r2SCAN+rVV10 gives C13H19NO6 [P2_1, #4] a 2p-projected electron count per C site in the occupied bands of 2.7, a mean energy of the filled carbon 2p states measured from the valence band edge of -4.66 eV, a 1s-projected electron count per H site in the occupied bands of 0.7, a mean energy of the filled hydrogen 1s states measured from the valence band edge of -4.82 eV, a 2p-projected electron count per O site in the occupied bands of 4.5 and a mean energy of the filled oxygen 2p states measured from the valence band edge of -3.35 eV.

r2SCAN+rVV10 predicts that RbKSeS [P3m1] has a 4p-projected electron count per Rb site in the occupied bands of 6.0, a mean energy of the filled rubidium 4p states measured from the valence band edge of -10.95 eV, a 3p-projected electron count per K site in the occupied bands of 6.0, a mean energy of the filled potassium 3p states measured from the valence band edge of -13.42 eV, a 4p-projected electron count per Se site in the occupied bands of 4.8 and a mean energy of the filled selenium 4p states measured from the valence band edge of -1.73 eV.